DFT results

1. free pair of neutral tellurium and lutetium atoms, lowest electronic state found, head-on collision, by centre-of-mass energy: scalar-relativistic CCSD(T) (remark: not checked against measurements) minimum internuclear distance at a collision energy of 1000 eV 0.737 angstrom
2. an isolated pair of neutral Zn and Pt atoms, lowest electronic state found, head-on collision, by centre-of-mass energy: scalar-relativistic PBE0 (remark: not checked against measurements) minimum internuclear distance at a collision energy of 300 eV 0.888 angstrom, minimum internuclear distance at a collision energy of 1000 eV 0.663 angstrom, minimum internuclear distance at a collision energy of 3000 eV 0.4897 angstrom
3. free pair of neutral hydrogen and cesium atoms, lowest electronic state found, head-on collision, by centre-of-mass energy: scalar-relativistic ωB97M-V (remark: not checked against measurements) minimum internuclear distance at a collision energy of 1 eV 1.583 angstrom, minimum internuclear distance at a collision energy of 3 eV 1.421 angstrom, minimum internuclear distance at a collision energy of 10 eV 1.141 angstrom, minimum internuclear distance at a collision energy of 30 eV 0.855 angstrom, minimum internuclear distance at a collision energy of 100 eV 0.580 angstrom, minimum internuclear distance at a collision energy of 300 eV 0.3729 angstrom
4. an isolated pair of neutral Mg and Se atoms, lowest electronic state found, head-on collision, by centre-of-mass energy: scalar-relativistic r2SCAN (remark: not checked against measurements) minimum internuclear distance at a collision energy of 1 eV 1.758 angstrom, minimum internuclear distance at a collision energy of 3 eV 1.663 angstrom, minimum internuclear distance at a collision energy of 10 eV 1.469 angstrom, minimum internuclear distance at a collision energy of 30 eV 1.207 angstrom, minimum internuclear distance at a collision energy of 100 eV 0.910 angstrom, minimum internuclear distance at a collision energy of 300 eV 0.689 angstrom
5. an isolated pair of neutral Li and In atoms, lowest electronic state found, head-on collision, by centre-of-mass energy: scalar-relativistic CCSD(T) (remark: not checked against measurements) minimum internuclear distance at a collision energy of 1000 eV 0.330 angstrom, minimum internuclear distance at a collision energy of 3000 eV 0.1976 angstrom
6. free pair of neutral zirconium and tantalum atoms, lowest electronic state found, head-on collision, by centre-of-mass energy: scalar-relativistic MP2 (remark: not checked against measurements) minimum internuclear distance at a collision energy of 300 eV 0.932 angstrom, minimum internuclear distance at a collision energy of 1000 eV 0.698 angstrom, minimum internuclear distance at a collision energy of 3000 eV 0.516 angstrom
7. an isolated pair of neutral Lu and Os atoms, lowest electronic state found, head-on collision, by centre-of-mass energy: scalar-relativistic MP2 (remark: not checked against measurements; lacks spin-orbit coupling, which matters here; less sure, as one determinant describes the pair poorly; far from CCSD(T), as second order isn't enough) minimum internuclear distance at a collision energy of 1 eV 1.716 angstrom, minimum internuclear distance at a collision energy of 3 eV 1.660 angstrom
8. an isolated pair of neutral Cl and Cr atoms, lowest electronic state found, head-on collision, by centre-of-mass energy: scalar-relativistic LDA (remark: not checked against measurements) minimum internuclear distance at a collision energy of 1000 eV 0.4694 angstrom, minimum internuclear distance at a collision energy of 3000 eV 0.3109 angstrom